First-principles data

rev-vdW-DF2 run on the reaction CH3CH* → CH3* + CH* on Mo(110) finished: C-C distance in the transition state (breaking bond) = 2.08 Å, magnitude of the transition state's imaginary frequency (rigid slab) = 479 cm-1, net Bader charge on the adsorbate in the transition state = -0.93 e, zero-point correction to the forward barrier = -0.07 eV
rev-vdW-DF2 run on CHCHCC* fragmentation step giving CHCC* + CH* on an Ru(10-15) slab finished: C-C distance in the transition state (breaking bond) = 2.48 Å, magnitude of the transition state's imaginary frequency (rigid slab) = 203 cm-1, net Bader charge on the adsorbate in the transition state = -1.20 e, zero-point correction to the forward barrier = -0.10 eV
rev-vdW-DF2 run on the reaction CHCN* → CH* + CN* on Co(0001) finished: C-C distance in the transition state (breaking bond) = 2.24 Å, magnitude of the transition state's imaginary frequency (rigid slab) = 156 cm-1, net Bader charge on the adsorbate in the transition state = -1.30 e, zero-point correction to the forward barrier = -0.03 eV
rev-vdW-DF2 run on CCCCC(ads) → CCCC(ads) + C(ads) on Rh(111) finished: C-C distance in the transition state (breaking bond) = 2.07 Å, magnitude of the transition state's imaginary frequency (rigid slab) = 352 cm-1, net Bader charge on the adsorbate in the transition state = -1.07 e, zero-point correction to the forward barrier = -0.04 eV
rev-vdW-DF2 run on CCO(ads) → CO(ads) + C(ads) on Ir(111) finished: C-C distance in the transition state (breaking bond) = 1.85 Å, magnitude of the transition state's imaginary frequency (rigid slab) = 449 cm-1, net Bader charge on the adsorbate in the transition state = -0.48 e, zero-point correction to the forward barrier = -0.06 eV